r²SCAN gives Na3GdO3 (Pmmm) a magnetic moment of 0.00 μB per atom.
GGA-PBE predicts that the Y-Co compound Y3Co4 (Amm2, no. 38) has a magnetic moment of 0.48 μB per atom.
r2SCAN+rVV10 predicts that Ba2PtI2 (Pnma) has a magnetic moment of 0.00 μB per atom.
r2SCAN+rVV10 predicts that Rb2NaAu3As2 (rubidium sodium gold arsenide) (R3m, no. 160) has a magnetic moment of 0.00 μB per atom.
GGA-PBE predicts that NaW2CN2 (P63/mmc, no. 194) has a magnetic moment of 0.00 μB per atom.
GGA-PBE gives GdIr2Sn (Fm-3m) a magnetic moment of 1.57 μB per atom.
HSE predicts that Li3TaS4 (lithium tantalum sulfide) (P2/c, no. 13) has a magnetic moment of 0.00 μB per atom.
r²SCAN predicts that the Hf-Fe-Ni compound Hf9Fe2Ni6 (P-31m, no. 162) has a magnetic moment of 0.00 μB per atom.